First-principles data

tetragonal CaScSe2 in P4/nmm, neutral point defect Sc_Se (next to 1 Ca and 5 Sc), 32-atom cell, chemical potentials of the pure elements by WC (remark: doubtful: it includes the strain energy of another functional's geometry) → E_f 6.52 eV
SrCoSi in P4/nmm, neutral Co vacancy, 24-atom cell, from the pure elements by hybrid DFT (HSE06) (remark: doubtful: it includes the strain energy of another functional's geometry) → E_f 1.17 eV
triclinic K2PbSSe in P-1, neutral point defect S_Se, 30-atom cell, chemical potentials of the pure elements by optB86b-vdW (remark: doubtful: it includes the strain energy of another functional's geometry) → E_f -0.13 eV
tetragonal Ca2RhNi3Sb4 in P-4m2, neutral point defect Sb_Ca, 30-atom cell, chemical potentials of the pure elements by DFT-PBEsol → E_f 2.24 eV